DFT results

BaSb₂B₂O₇ (space group R32) | DFT (PBEsol) | hole mass (harmonic mean over directions) 1.053 m_e | shear modulus (Hill average) 25.31 GPa | Young's modulus (Hill average) 68.84 GPa | elastic constant C11 158.5 GPa | elastic constant C12 81.76 GPa
SnBeSeTe (space group P6₃mc) | DFT (PBEsol) (remark: doubtful: the gap is so narrow that the bands may be inverted) | hole mass (harmonic mean over directions) 0.331 m_e
MgCdZnMoO₆ (space group R3) | DFT (PBEsol) | hole mass (harmonic mean over directions) 2.083 m_e | shear modulus (Hill average) 62.89 GPa | Young's modulus (Hill average) 163.2 GPa | elastic constant C11 250.9 GPa | elastic constant C12 108.7 GPa
BaSrSTe (space group R3m) | optPBE-vdW | hole mass (harmonic mean over directions) 0.493 m_e